DFT results

Hg$_2$Mg$_3$Se$_5$ (space group I$\bar{4}$m2) by PET-MAD-S 1.6 (machine-learned potential) => single-crystal elastic constant C44 24.23 GPa, Voigt-Reuss-Hill Poisson ratio ν$_{VRH}$ 0.346, polycrystalline longitudinal sound velocity 3.626 km/s, isotropic aggregate V$_S$ 1.757 km/s, Debye temperature from elastic constants 194.3 K
Al$_3$InS$_6$ (space group R3) by r2SCAN meta-GGA => static dielectric constant 15.9
AgCsF$_6$Hf (space group P312) by HSE06 hybrid DFT => calculated bandgap 5.46 eV
PtNi2Ge4 (space group R-3m) by HSE06 hybrid DFT => formation enthalpy -0.33 eV atom⁻¹